Simulation summary

InGaS2, 2D sheet, parallel bilayer, S-on-In stacking
functional: HSE06@PBE
remark: doubtful
conduction band minimum below the vacuum level: 4.62 eV

Y2Te2Se, sheet, two layers, turned 180°, Te over Te
functional: HSE06
conduction band minimum below the vacuum level: 4.99 eV

InGaSSe, sheet, two layers, parallel, S over a hollow
functional: r2SCAN+D3(BJ)
remark: doubtful
conduction band minimum below the vacuum level: 3.88 eV

Tl2O, 2D sheet, parallel bilayer, Tl-on-O stacking
functional: GGA-PBEsol
conduction band minimum below the vacuum level: 4.12 eV

GaSe, 2D sheet, 2L, θ = 180°, Se atop Se
functional: HSE06
conduction band minimum below the vacuum level: 3.41 eV

Al2SeS, sheet, two layers, turned 180°, Se over S
functional: HSE06
remark: doubtful
conduction band minimum below the vacuum level: 3.90 eV

GeSb2Se4, sheet
functional: rev-vdW-DF2
remark: doubtful
conduction band minimum below the vacuum level: 5.74 eV

MoSTe, 2D sheet, parallel bilayer, S-on-Mo stacking
functional: HSE06
remark: doubtful
conduction band minimum below the vacuum level: 3.20 eV

C, sheet, two layers, parallel, C over C
functional: rVV10
conduction band minimum below the vacuum level: 4.29 eV

InScSTe2, sheet, two layers, parallel, S over In
functional: PBE+D3(BJ)
remark: doubtful
conduction band minimum below the vacuum level: 4.67 eV

WSeTe, sheet, two layers, parallel, Te over Se
functional: vdW-DF
remark: doubtful
conduction band minimum below the vacuum level: 4.77 eV

PtO2, 2D sheet, bilayer, one layer rotated by 180°, O over deeper-lying O
functional: HSE06@PBE
conduction band minimum below the vacuum level: 5.13 eV

InGaTe2, 2D sheet, bilayer, 180° twist, Te on top of Ga
functional: PBE+D4
remark: doubtful
conduction band minimum below the vacuum level: 4.07 eV

SnSSe, 2D sheet, parallel bilayer, S-on-Se stacking
functional: PBE+D3(BJ)
remark: doubtful
conduction band minimum below the vacuum level: 5.04 eV

PtSeTe, 2D sheet, bilayer, 180° twist, Te on top of Se
functional: SCAN
remark: doubtful
conduction band minimum below the vacuum level: 5.24 eV

NiBr2, 2D sheet
functional: rSCAN
conduction band minimum below the vacuum level: 4.86 eV

SnZnSe2, 2D sheet, two stacked monolayers, same orientation, selenium over hollow sites
functional: LDA
remark: doubtful
conduction band minimum below the vacuum level: 6.10 eV

Sb2Se2Te, 2D sheet, two monolayers in the same orientation, selenium above selenium
functional: r²SCAN
remark: doubtful
conduction band minimum below the vacuum level: 4.14 eV

ZrSSe, 2D sheet, bilayer, 180° twist, S on top of Se
functional: LDA
remark: doubtful
conduction band minimum below the vacuum level: 5.67 eV

InGaSeTe, 2D sheet
functional: LDA
remark: doubtful
conduction band minimum below the vacuum level: 4.83 eV

Bi2S3, 2D sheet, bilayer, parallel stacking, S above subsurface S
functional: PBE+D3
conduction band minimum below the vacuum level: 5.49 eV

HfSe2, sheet
functional: r²SCAN
conduction band minimum below the vacuum level: 4.96 eV

Bi2SeTe2, 2D sheet, two monolayers in the same orientation, tellurium above tellurium
functional: LDA
remark: doubtful
conduction band minimum below the vacuum level: 5.30 eV

WSSe, 2D sheet, parallel bilayer, S-on-W stacking
functional: rSCAN
remark: doubtful
conduction band minimum below the vacuum level: 3.37 eV